DFT results

| Compound | Symmetry | Case | Theory | Remark | Result |
|---|---|---|---|---|---|
| SrCaCu2O4 | I4/mmm | - | LDA | doubtful: it includes the strain energy of another functional's geometry | ΔH_mix relative to SrCuO2 (P4/mmm) and CaCuO2 (P4/mmm) 17.63 meV per atom |
| (10-10) Ir2B3 surface | P63/mmc | 10.7-Å-thick slab | vdW-DF2 | - | DOS near EF (about ±0.2 eV) 0.259 states/eV per atom |